Computed values

Compound  System  Method  Remark  Bader atomic charge on the reacting Ga centre at the saddle point [e]  Bader atomic charge on the reacting N centre at the saddle point [e]
non-crystalline SiO₂ bearing 4.1 surface OH groups per nm²  reaction O-H* + O-Ga(NMe2)2* → (O)2Ga(NMe2)* + HNMe2 (later ligand exchange; following O-H* + Ga(NMe2)3 → O-Ga(NMe2)2* + HNMe2; the grafted Ga is bonded to one O and one OH of the surface), 1.45 nm² cell  r²SCAN+rVV10  one patch of a glass that a learned potential made; the starting surface has a lower form; charges from the smooth valence density  1.77  -1.24